First-principles data

| formula | symmetry | method | result |
|---|---|---|---|
| PdP2 | #15 | r2SCAN meta-GGA | average volume per atom 16.9 Å^3/atom |
| V3MgO4 | #12 | r2SCAN+U | density 5.05 g/cc; energy above the convex hull of competing phases 12 meV/atom |